Calculated properties

Formula	Symmetry	System	Theory	Formation energy from the elements [eV atom⁻¹]	measured
LiHgZr2Te4	P-3m1	-	r2SCAN meta-GGA	-0.94	-
RbNbO3	R3m	-	r²SCAN+U	-2.79	-
B6RuSc2	Cmmm	-	DFT (PBE)	-0.75	-
LiN4Sc2Ta	I4/mmm	treated as non-magnetic	r2SCAN meta-GGA	-1.71	-
Fe2AlO4	Imma	-	r²SCAN+U	-2.20	-
As6Hf5Ni4Rh2	Cm	-	r2SCAN meta-GGA	-0.83	-
half-Heusler BiHoPd	-	-	DFT (PBE)	-0.94	-
AsKZn	P-6m2	-	HSE06 hybrid DFT	-0.54	-
CeMn2O6	P-31m	-	r²SCAN+U	-2.50	-
Cd3Sm	I4/mmm	-	r2SCAN meta-GGA	-0.30	-
NbF2 (niobium(II) fluoride)	P4_2/mnm	-	r2SCAN meta-GGA	-2.25	-
ScTaO4 (scandium orthotantalate)	I-4m2	-	HSE06 hybrid DFT	-3.33	-
TlSrBr3	Pnma	-	r²SCAN+rVV10	-1.81	-
C3HfSi2	R3m	-	DFT (PBE)	-0.09	-
PbZr(BO3)2	R32	-	r2SCAN meta-GGA	-2.66	-
CIN	R3m	-	r²SCAN+D4	0.58	formation enthalpy 166.2 kJ/mol (298 K)
SiH4	I-43m	-	r²SCAN+D3	0.00	-
Cs2CdHfO4	P2/m	-	r2SCAN meta-GGA	-2.18	-
K2NbO6Os	Fm-3m	-	r2SCAN meta-GGA	-2.13	-
Be15Hf6Os8	Fm-3m	-	r2SCAN meta-GGA	-0.29	-
Li2AuGe	F-43m	-	DFT (PBE)	-0.49	-
cotunnite-type titanium(IV) oxide	Pnma	-	r²SCANh	-3.09	TiO2 (phase not stated): formation enthalpy -909 kJ/mol (298 K)
NaB3O5 (sodium triborate)	Cc	-	DFT (PBE)	-2.36	Na2B6O10 (phase not stated): formation enthalpy -4580.6 kJ/mol, or -2.6375 eV/atom
FeScTiS4	Imma	-	r2SCAN meta-GGA	-1.49	-